First-principles data

crystal	method	dTS(ad–Ru), shortest, lowest-barrier hop [Å]	zTS − z_top(clean) for the lowest-barrier hop [Å]	atoms-in-molecules (AIM) charge at the saddle point of the minimum-barrier hop [e]	unsigned Hirshfeld spin moment of the adatom in the transition state for the easiest hop [Bohr magnetons]
a single Zn adatom on Ru(10-10)	DFT (PBEsol)	2.44	1.63	0.21	0.00